Calculated properties

With revTPSS, we obtain for beta-GeBr4 (under 3 GPa pressure) (remark: doubtful) a hole effective mass (harmonic mean over directions) of 0.906 mₑ. Calculations on CaZn3O4 (I-42m) (+1% uniaxial strain along [100]) with LDA yield a hole effective mass (harmonic mean over directions) of 1.084 mₑ, a strain energy of 0.191 meV/atom and a σ_uniaxial (tensile > 0) of 0.490 GPa.